When an unsupported 8-cation-layer Hf0.5Zr0.5O2 (011) slab cleaved from the monoclinic P21/c phase (alternating Hf/Zr layers, 3 substitution(s) of 2 F for one O per 38 Å² cell on each side) is calculated with r2SCAN+rVV10 (remark: not checked against measurements; the k-mesh can miss a band edge), the IP (average of both sides) is 9.84 eV and the electron affinity referenced to the mean vacuum level of the two surfaces is 5.19 eV.
When a P-3m1 hexagonal La2O3 (01-11) film, free-standing, 6 cation layers (indexing cell 3.9 × 3.9 × 6.1 Å, biaxial strain: +2%, adsorbates: none) is calculated with HSE06 on r2SCAN+rVV10 geometries (remark: not checked against measurements; the k-mesh can miss a band edge), the IP (average of both sides) is 5.54 eV, the electron affinity referenced to the mean vacuum level of the two surfaces is 0.95 eV and the theoretical band gap Eg (counting any surface states) is 4.58 eV.
When a vacuum-separated HfO2 (001) slab containing 6 cation planes and constructed from the non-centrosymmetric orthorhombic structure (space group Pca2_1) (polar axis ∥ c, HF coverage of 1 per 26 Å² cell on each face, face signs from as-cut P) is calculated with r2SCAN+rVV10 (remark: not checked against measurements; the film left that phase as it relaxed, and what it became depends on the search; sensitive to the arrangement of H; the k-mesh can miss a band edge), the ionization energy of the negative polar surface is 7.76 eV and the depth of the conduction band minimum below the vacuum level of the negative polar face is 3.09 eV.
We ran r2SCAN+rVV10 on a slab model of the antipolar orthorhombic Pbca ZrO2 (210) surface (free-standing, 8 cation layers) (orientation given for a 10.1 × 5.3 × 5.1 Å bulk cell, each surface carrying 6 adsorbed H2O per 74 Å²) (remark: the same calculation in HSE06 missed its lab check; sensitive to the arrangement of H; the k-mesh can miss a band edge) and found that its ionisation energy I from bulk Ev (mean of top and bottom faces) is 6.42 eV.